Simulation summary

orthorhombic BaCa3Ge2(110) surface (#26), 8.6 Å slab | DFT (PBEsol) | E_vac − E_CBM 2.3 eV
cubic Ba2CaTeO6(110) surface (#225), 8.9 Å slab | HISS+SOC | E_vac − E_CBM 2.6 eV
orthorhombic Cd2ZnSSe2(110) surface (#36), 18.6 Å slab | HISS | E_vac − E_CBM 4.3 eV
orthorhombic CsRbTe3(110) surface (#36), 13.7 Å slab | TASK | E_vac − E_CBM 2.4 eV
GaAlNP (Pmc21), (110) surface, 12.1 Å film | r2SCAN meta-GGA | E_vac − E_CBM 3.9 eV
tetragonal MgC2 (magnesium acetylide) (#136), (100)-oriented surface, 7.8 Å slab | r2SCAN meta-GGA | E_vac − E_CBM 3.8 eV
Mg2MnCl6, neutral Mg antisite on the Cl site (Mg(Cl)) (next to 2 Mg and 1 Mn) in a sheet, simulation box of 27 atoms | r2SCAN+rVV10 (remark: doubtful) | E_vac − E_CBM 3.8 eV
orthorhombic LiCaSb(001) surface (#62), 16.4 Å slab | r2SCAN meta-GGA | E_vac − E_CBM 1.6 eV
monoclinic PbAl2TiO6(001) surface (#15), 11.1 Å slab | vdW-DF-C09 | E_vac − E_CBM 3.5 eV
Ni2SeS3 (P-3m1), sheet, 1 layer | r2SCAN meta-GGA | E_vac − E_CBM 5.3 eV
monoclinic Cd3HgS3Se(010) surface (#8), 6.3 Å slab | r2SCAN meta-GGA | E_vac − E_CBM 4.1 eV
trigonal InB2P2As(11-20) surface (#156), 3.5 Å slab | r2SCAN meta-GGA | E_vac − E_CBM 4.1 eV
monoclinic KSnH(010) surface (#11), 11.4 Å slab | r2SCAN meta-GGA | E_vac − E_CBM 2.6 eV
monoclinic Hf2S3Se (#6), sheet, 3 layers thick | HISS+SOC (remark: doubtful) | E_vac − E_CBM 5.0 eV
monoclinic BeZnS2(010) surface (#8), 5.4 Å slab | r2SCAN meta-GGA | E_vac − E_CBM 3.7 eV
orthorhombic ScAgSnS3(010) surface (#63), 20.5 Å slab | GAM | E_vac − E_CBM 4.0 eV